DFT results

ThCu4In (space group F-43m) / r²SCAN / density: 10.07 g/cm^3 / E$_{hull}$ (compound itself excluded from the hull): 116 meV atom⁻¹ / cohesive energy: 4.12 eV per atom / electronic DOS g(E$_F$): 0.60 per eV per atom
lithium zirconium nitride (Li$_2$Zr$_3$N$_4$) (space group R$\bar{3}$m) / r²SCAN / density: 5.78 g/cm^3 / E$_{hull}$ (compound itself excluded from the hull): 14 meV atom⁻¹ / cohesive energy: 5.96 eV per atom / electronic DOS g(E$_F$): 0.23 per eV per atom
Ru$_8$Al$_3$Ge$_4$Si$_3$ (space group P4/nmm) / r²SCAN / density: 8.49 g/cm^3 / E$_{hull}$ (compound itself excluded from the hull): 31 meV atom⁻¹ / cohesive energy: 5.61 eV per atom / electronic DOS g(E$_F$): 0.18 per eV per atom
potassium titanium oxide (K$_2$TiO$_3$) (space group Cmcm) / r²SCAN / density: 3.04 g/cm^3 / E$_{hull}$ (compound itself excluded from the hull): -49 meV atom⁻¹ / cohesive energy: 5.14 eV per atom [expt.: density = 3.1 g/cm³]